DFT results

## Mn2Fe3Ge3 (R-3m)
LDA (VWN) results
net magnetic moment μ: 0.26 Bohr magnetons per atom

## WCr2 (0 0 1) (I4/mmm), 8.8 Å film
DFT-PBEsol results
net magnetic moment μ: 0.74 Bohr magnetons per atom

## V3Ru2Fe2 (0001) (R-3m), 17.7 Å film
MVS results
remark: doubtful
net magnetic moment μ: 0.49 Bohr magnetons per atom

## CrGa2S4 (P-3m1)
OFR2 results
net magnetic moment μ: 0.53 Bohr magnetons per atom

## Mg2CoAs2O8 (P-1)
DFT-PBEsol results
net magnetic moment μ: 0.23 Bohr magnetons per atom

## AgCoF4 (0 1 0) (Cmmm), 10.9 Å film
DFT-HSE06 results
remark: not the ground state
net magnetic moment μ: 0.67 Bohr magnetons per atom

## RaRhF6 (R-3m)
DFT-PBEsol results
net magnetic moment μ: 0.12 Bohr magnetons per atom

## Ba2EuReO6 (1 1 0) (Fm-3m), 11.9 Å film
DFT-HSE06 results
remark: not the ground state
net magnetic moment μ: 0.80 Bohr magnetons per atom